Simulation summary

Q: What does HSE06 hybrid DFT give for GaZr$_{6}$Ge [P$\bar{6}$m2]?
A: The computed E$_{g}$ is 0.00 eV.

Q: What does r2SCAN meta-GGA give for Ba2CN2BrI [Cm]?
A: The softest optical mode frequency at q = 0 (negative if unstable) is 48.48 1/cm, the direction-averaged optical dielectric constant is 3.276 and the static refractive index n(0) averaged over directions is 1.810.

Task: estimate the rVV10 result for SrClI [Pnma].
Answer: softest optical mode frequency at q = 0 (negative if unstable) 60.77 1/cm

Q: What does r2SCAN meta-GGA give for In$_{2}$Zr$_{3}$Lu [P$\bar{3}$m1] (on the lattice of HfZr3In2) (remark: without LO-TO splitting)?
A: The highest-frequency Γ mode without LO–TO splitting is 210 1/cm.